Calculated properties

DFT (PBEsol) run on (11-20) V2STe2 surface (space group No. 187), 5.6 Å film finished: DOS within ~0.2 eV of E_F = 0.620 states/eV per atom, spin polarisation in the vicinity of the Fermi level = -13.15 %, highest spin moment of any atom = 0.493 μB
HSE06@PBE run on MgO (space group Fm-3m), (110) surface, 9.0 Å film finished: calculated smallest valence-to-conduction band gap at the same k-point = 3.622 eV; vs experiment: bulk MgO (Fm-3m): band gap 7.7 eV (approximate)
DFT (PBE) run on ReSTe (space group R3m), sheet, 1 layer (remark: doubtful) finished: work function = 4.65 eV
DFT (PBE) run on ordered W0.25Mo0.75N (space group No. 187) finished: DOS within ~0.4 eV of E_F = 0.426 states/eV per atom
r2SCAN+rVV10+SOC run on B2CTe (space group No. 160), two-dimensional structure, 4 layers finished: calculated bandgap = 0.00 eV
HSEsol run on lanthanum aluminium oxide (LaAlO3) (space group No. 74) finished: calculated largest energy gap near the Fermi level = 5.077 eV, calculated gap between the highest occupied and lowest unoccupied levels = 5.077 eV; vs experiment: LaAlO3 (amorphous): band gap 5.6 eV
PET-OMat-S+D3(BJ) (machine-learned potential) run on (11-20) ordered Sn0.5Ge0.25Si0.25 surface (space group No. 160), 4.3 Å film, hydrogen-capped finished: surface energy γ relative to the bulk crystal and gas-phase H2 = 0.399 J m⁻²
rev-vdW-DF2 run on orthorhombic germanium(II) selenide, two-dimensional structure, 4 layers finished: energy of cleavage = 0.50 J m⁻²
DFT (r2SCAN) run on sphalerite (zinc monosulfide), neutral vacancy on the Zn sublattice (V_Zn), 32-atom cell, Zn-rich finished: formation energy = 4.62 eV
DFT (PBEsol) run on β-manganese(IV) oxide (space group No. 136), neutral vacancy on the O sublattice (V_O), 24-atom cell finished: DOS within ~0.4 eV of E_F = 0.329 states/eV per atom, spin polarisation in the vicinity of the Fermi level = -4.27 %, total magnetic moment per cell = 0.172 μB, highest spin moment of any atom = 2.987 μB
r2SCAN+D4 run on B3C6PN2 (space group No. 1), S-for-N substitution (S_N) (site 2 of 2), 1 in 8 finished: substitutional energy = 4.46 eV
WC run on Ca2AuN (space group No. 63) finished: ΔH_f = -1.00 eV/atom
DFT (PBE) run on CrSb2 (space group Pnnm), (001) surface, 6.3 Å film finished: DOS within ~0.2 eV of E_F = 0.543 states/eV per atom, spin polarisation in the vicinity of the Fermi level = 2.61 %, highest spin moment of any atom = 3.896 μB
DFT (PBE) run on MoReS2Te2 (space group Imm2), Cl substituting for S (next to 2 Mo and 1 Re), 1 in 8 (remark: doubtful: it includes the strain energy of another functional's geometry) finished: substitutional energy = 0.64 eV
DFT (PBEsol) run on InAlO3 (space group Cm) finished: hole conductivity effective mass (directional harmonic mean) = 1.492 m0
DFT (r2SCAN) run on CoPtSi2 (space group No. 26), In-for-Si substitution (In_Si) (next to 4 Co, 2 Pt and 2 Si), 6.25% In finished: DOS within ~0.4 eV of E_F = 0.234 states/eV per atom